Simulation summary

With r2SCAN+rVV10, we obtain for isolated Nb atom on defective free-standing ML InSe (one V_Se, upper face) (at the transition state for passing through) (remark: the highest hop lies on one face, not in the crossing) a deformation energy, E_def, of the 2D sheet of 4.46 eV.